First-principles data

| crystal | case | method | remark | result |
|---|---|---|---|---|
| Si(100)-(2×1), with one Cl on each dimer atom | surface Si atom (bonded to 4 Si, and to Ru of the adsorbate; 4.2 Å below the adsorbate-free surface's top heavy atom) beside reacted RuO4 (split into Ru (on Si) and 4 × O (on Si)), coverage 0.85 per nm² | PBEsol ΔSCF on r2SCAN+rVV10 geometries | its lab check passed, but had no case like this; other products may be lower | BE(Si 2p3/2) relative to E_vac of the surface prior to adsorption (single-line experimental calibration) 104.94 eV; Si 2p3/2 chemical shift referenced to the substrate's own Si 2p3/2 line -0.06 eV |
| Ru(0001), with a quarter layer of O in hcp hollows (2×2) | Si atom (in C3H7ClSi; bonded to C and Cl, and to O and Ru of the surface) of reacted Si(nPr)Cl3 (split into C3H7ClSi (on O and Ru) and 2 × Cl (on Ru)), coverage 0.99 per nm² | r2SCAN ΔSCF on r2SCAN+rVV10 geometries | its lab check passed, but had no case like this; other products may be lower | Si 2p3/2 BE (vs. E_F, one-point calibration to experiment) 100.22 eV |
| non-crystalline SiO2 carrying 4.1 Si-CH3 terminations per nm² of surface | surface Si atom (bonded to 2 O and C, and to O of the adsorbate; 1.9 Å below the adsorbate-free surface's top heavy atom) beside reacted OH (bonded to the surface, from which CH3 came loose), areal coverage of 0.69 per square nanometer | HSE06 ΔSCF on r2SCAN+rVV10 geometries | its lab check passed, but had no case like this; one small patch, and a learned potential made the glass; other products may be lower | BE(Si 2p3/2) relative to E_vac of the surface prior to adsorption (single-line experimental calibration) 107.49 eV; Si 2p3/2 chemical shift referenced to the substrate's own Si 2p3/2 line -0.62 eV |
| (2×2) phase of fcc-site O on Ir(111) at 1/4 ML coverage | Si atom (in SiH2; bonded to 2 H, and to O and Ir of the surface) of reacted SiH4 (split into SiH2 (on Ir and O) and 2 × H (on Ir)), areal coverage of 0.98 per square nanometer | r2SCAN ΔSCF on r2SCAN+rVV10 geometries | its lab check passed, but had no case like this; other products may be lower | Si 2p3/2 BE (vs. E_F, one-point calibration to experiment) 100.03 eV |
| gaseous bis(dimethylamino)silane (SiH2(NMe2)2) | Si atom (bonded to 2 H and 2 N), free molecule | PBEsol ΔSCF on r2SCAN+rVV10 geometries | - | E_B(Si 2p3/2) (E_vac = 0, calibrated to one experimental line) 106.28 eV; Si 2p3/2 binding energy shift relative to Si bonded to 4 H in gas-phase SiH4 -0.82 eV |
| adsorbate-free Cu(111) | Si atom (in C3H9Si; bonded to 3 C, and to 2 Cu of the surface) of the adsorbed product of the step SiMe3(NMe2) → SiMe3* + NMe2*, areal coverage of 1.14 per square nanometer | PBEsol ΔSCF on r2SCAN+rVV10 geometries | its lab check passed, but had no case like this; the product may have lower forms | Si 2p3/2 BE (vs. E_F, one-point calibration to experiment) 99.62 eV |
| TiN(111) with a full NH adlayer extending the nitrogen sublattice | Si atom (in C3H9Si; bonded to 3 C, and to N of the surface) of the adsorbed product of the step N-H* + SiMe3(NMe2) → N-SiMe3* + HNMe2, areal coverage of 1.08 per square nanometer | PBEsol ΔSCF on r2SCAN+rVV10 geometries | its lab check passed, but had no case like this; an idealized termination; the product may have lower forms; the hole is probably overscreened in this small cell | Si 2p3/2 BE (vs. E_F, one-point calibration to experiment) 100.88 eV |
| bare RuAl(110) | Si atom (bonded to O and 3 C) of intact adsorbed SiMe3(OH), coverage 1.00 per nm² | RPBE ΔSCF on r2SCAN+rVV10 geometries | its lab check passed, but had no case like this; the hole is probably overscreened in this small cell | Si 2p3/2 BE (vs. E_F, one-point calibration to experiment) 101.42 eV |